Pt6Ga8Ge (space group R-3); DFT-r2SCAN; mean interband ε2 from 800 to 2500 nm 28
orthorhombic DyReB₄ (space group Pbam, No. 55); DFT-r2SCAN; mean interband ε2 from 800 to 2500 nm 21
rhombohedral Mg₃Ni₂Sn₂ (space group R3̄m, No. 166); DFT-r2SCAN; mean interband ε2 from 800 to 2500 nm 18
orthorhombic Sr₃In₄Pb (space group Cmcm, No. 63); DFT-r2SCAN; mean interband ε2 from 800 to 2500 nm 24